{"formula": "CdMg4O5", "sg": "I-4m2", "case": "+4.5% shear deformation between [001] and [100]", "xc": "r2SCAN meta-GGA", "mean NN distance [Å]": 1.994, "shortest bond length from Mg to its first coordination sphere [Å]": 1.969, "distance from magnesium to the furthest atom in its first coordination sphere [Å]": 1.994}
{"formula": "K2ThGeSeS3", "sg": "Pm", "case": "lattice parameters set to K2ThSnSeS3 values", "xc": "r2SCAN meta-GGA", "mean NN distance [Å]": 2.828, "avg. NN distance at the Ge site (6 neighbors) [Å]": 2.923}
{"formula": "Ti2Ag", "sg": "I4/mmm", "case": "uniaxial ε_[001] = -1.5%, ε_⊥ = 0", "xc": "r2SCAN meta-GGA", "mean NN distance [Å]": 2.813, "shortest bond length from Ti to its first coordination sphere [Å]": 2.779, "distance from titanium to the furthest atom in its first coordination sphere [Å]": 2.942}
{"formula": "TiRuNiZn", "sg": "Pmmm", "case": "lattice parameters set to ScRuNiZn values", "xc": "r2SCAN meta-GGA", "mean NN distance [Å]": 2.633, "avg. NN distance at the Ti site (14 neighbors) [Å]": 2.811}
{"formula": "AuMnS2", "sg": "R-3m", "case": "lattice parameters set to AuCoS2 values", "xc": "DFT (PBEsol)", "mean NN distance [Å]": 2.237, "avg. NN distance at the Mn site (6 neighbors) [Å]": 2.251}
{"formula": "InCl2Br", "sg": "C2/m", "case": "+4.5% shear strain between [010] and [001]", "xc": "HSE06+D3", "mean NN distance [Å]": 2.568, "shortest bond length from Cl to its first coordination sphere [Å]": 2.535, "distance from chlorine to the furthest atom in its first coordination sphere [Å]": 2.543}
{"formula": "B19 WIr", "case": "ε_biax = +1.6% in the (001) plane, all other strains zero", "xc": "r2SCAN meta-GGA", "mean NN distance [Å]": 2.759, "shortest bond length from W to its first coordination sphere [Å]": 2.759, "distance from tungsten to the furthest atom in its first coordination sphere [Å]": 2.818}
{"formula": "InAlPAs", "sg": "Pmm2", "case": "lattice parameters set to InGaPAs values", "xc": "r2SCAN meta-GGA", "mean NN distance [Å]": 2.456, "avg. NN distance at the Al site (4 neighbors) [Å]": 2.433}
{"formula": "SO2", "sg": "P212121", "case": "+4.5% shear strain between [001] and [010]", "xc": "HSE06+D3", "mean NN distance [Å]": 1.423, "shortest bond length from S to its first coordination sphere [Å]": 1.422, "distance from sulfur to the furthest atom in its first coordination sphere [Å]": 1.425}
{"formula": "Mg2SnSiN4", "sg": "I-42m", "case": "uniaxial ε_[100] = -4.5%, ε_⊥ = 0", "xc": "r2SCAN meta-GGA", "mean NN distance [Å]": 1.856, "shortest bond length from Sn to its first coordination sphere [Å]": 2.057, "distance from tin to the furthest atom in its first coordination sphere [Å]": 2.057}
{"formula": "TaRuAs", "sg": "F-43m", "case": "lattice parameters set to VRuAs values", "xc": "r2SCAN meta-GGA", "mean NN distance [Å]": 2.492, "avg. NN distance at the Ta site (4 neighbors) [Å]": 2.492}
{"formula": "Sc3GaN4", "sg": "Cmmm", "case": "ε_biax = -1.5% in the (010) plane, all other strains zero", "xc": "r2SCAN meta-GGA", "mean NN distance [Å]": 2.166, "shortest bond length from Ga to its first coordination sphere [Å]": 2.133, "distance from gallium to the furthest atom in its first coordination sphere [Å]": 2.288}
{"formula": "Al2Y", "sg": "I4/mmm", "case": "lattice parameters set to Mg2Y values", "xc": "DFT (PBEsol)", "mean NN distance [Å]": 3.105, "avg. NN distance at the Al site (12 neighbors) [Å]": 3.253}
{"formula": "AlLa2Y", "sg": "P4/mmm", "case": "on the lattice of MgLa2Y", "xc": "DFT (PBEsol)", "mean NN distance [Å]": 3.442, "avg. NN distance at the Al site (14 neighbors) [Å]": 3.670}
{"formula": "Al2BP3", "sg": "I-4m2", "case": "+6.75% shear deformation between [001] and [110]", "xc": "r2SCAN meta-GGA", "mean NN distance [Å]": 2.183, "shortest bond length from Al to its first coordination sphere [Å]": 2.297, "distance from aluminum to the furthest atom in its first coordination sphere [Å]": 2.353}
{"formula": "Y2Ga2Al3As7", "sg": "R3m", "case": "lattice parameters set to In2Ga2Al3As7 values", "xc": "r2SCAN meta-GGA", "mean NN distance [Å]": 2.447, "avg. NN distance at the Y site (4 neighbors) [Å]": 2.687}
{"formula": "vanadium aluminum carbide MAX phase", "sg": "P6_3/mmc", "case": "ε_biax = -1.5% in the (11-20) plane, all other strains zero", "xc": "r2SCAN meta-GGA", "mean NN distance [Å]": 2.162, "shortest bond length from Al to its first coordination sphere [Å]": 2.682, "distance from aluminum to the furthest atom in its first coordination sphere [Å]": 2.886}
{"formula": "GeP", "sg": "R3m", "case": "on the lattice of SiP", "xc": "r2SCAN+D3(BJ)", "mean NN distance [Å]": 2.294, "avg. NN distance at the Ge site (4 neighbors) [Å]": 2.332}
{"formula": "BZO", "sg": "I4/mcm", "case": "+4.5% shear deformation between [110] and [001]", "xc": "r2SCAN meta-GGA", "mean NN distance [Å]": 2.265, "shortest bond length from Zr to its first coordination sphere [Å]": 2.104, "distance from zirconium to the furthest atom in its first coordination sphere [Å]": 2.106}
{"formula": "CdY3C", "sg": "Pm-3m", "case": "lattice parameters set to MgY3C values", "xc": "r2SCAN meta-GGA", "mean NN distance [Å]": 2.704, "avg. NN distance at the Cd site (12 neighbors) [Å]": 3.531}
{"formula": "Ga5AlAs4Bi2", "sg": "P3m1", "case": "lattice parameters set to Ga5AlAs4Sb2 values", "xc": "r2SCAN meta-GGA", "mean NN distance [Å]": 2.476, "avg. NN distance at the Bi site (4 neighbors) [Å]": 2.640}
{"formula": "Mg2LaScMn4Al2", "sg": "C222", "xc": "DFT (PBEsol)", "remark": "doubtful", "mean NN distance [Å]": 2.423, "unit-cell parameter b [Å]": 10.25}
{"formula": "Ca2ReNi2", "sg": "C2/m", "case": "on the lattice of Ca2MnNi2", "xc": "DFT (PBEsol)", "mean NN distance [Å]": 2.617, "avg. NN distance at the Re site (4 neighbors) [Å]": 2.407}
{"formula": "Hf2RuTiO8", "sg": "Cmmm", "case": "lattice parameters set to Hf2ZrTiO8 values", "xc": "HSE06 hybrid DFT", "mean NN distance [Å]": 2.005, "avg. NN distance at the Ru site (6 neighbors) [Å]": 2.032}
{"formula": "NaGaSTe", "sg": "P-3m1", "case": "lattice parameters set to InGaSTe values", "xc": "r2SCAN+D3(BJ)", "mean NN distance [Å]": 2.737, "avg. NN distance at the Na site (4 neighbors) [Å]": 3.059}
{"formula": "Cu2HgGeS2Te2", "sg": "Fmm2", "case": "lattice parameters set to Cu2HgSnS2Te2 values", "xc": "r2SCAN meta-GGA", "mean NN distance [Å]": 2.467, "avg. NN distance at the Ge site (4 neighbors) [Å]": 2.477}
{"formula": "Zr2HgN", "sg": "Cmcm", "case": "lattice parameters set to Zr2ZnN values", "xc": "r2SCAN meta-GGA", "mean NN distance [Å]": 2.356, "avg. NN distance at the Hg site (2 neighbors) [Å]": 2.732}
{"formula": "Sc3C", "sg": "P6_3/mcm", "case": "lattice parameters set to Sc3O values", "xc": "r2SCAN meta-GGA", "mean NN distance [Å]": 2.229, "avg. NN distance at the C site (6 neighbors) [Å]": 2.229}
{"formula": "TaRu2Al", "sg": "Fm-3m", "case": "on the lattice of TaCo2Al", "xc": "r2SCAN meta-GGA", "mean NN distance [Å]": 2.564, "avg. NN distance at the Ru site (8 neighbors) [Å]": 2.564}
{"formula": "InAlWO6", "sg": "P-31c", "case": "ε_biax = +3% in the (0001) plane, all other strains zero", "xc": "r2SCAN meta-GGA", "mean NN distance [Å]": 1.969, "shortest bond length from Al to its first coordination sphere [Å]": 1.939, "distance from aluminum to the furthest atom in its first coordination sphere [Å]": 1.939}
{"formula": "W2CuAl", "sg": "Pmmm", "case": "lattice parameters set to Ti2CuAl values", "xc": "r2SCAN meta-GGA", "mean NN distance [Å]": 2.666, "avg. NN distance at the W site (12 neighbors) [Å]": 2.771}
{"formula": "MgScIrPb", "sg": "F-43m", "case": "lattice parameters set to MgScIrSn values", "xc": "r2SCAN meta-GGA", "mean NN distance [Å]": 2.843, "avg. NN distance at the Pb site (8 neighbors) [Å]": 2.843}